DFT results

N12 gives neutral Mnᵢ in tetragonal Al2 Au4 Mn1 (space group I4/mmm) (28-atom supercell, referenced to the pure elements) (remark: doubtful: it includes the strain energy of another functional's geometry) a formation energy of 0.07 eV.
r²SCAN+SOC predicts that neutral V_Sc (13-fold site) in trigonal Ga3 O2 Sc9 (space group P3̄m1) (28-atom supercell, referenced to the pure elements) (remark: doubtful: it includes the strain energy of another functional's geometry) has a formation energy of 0.98 eV.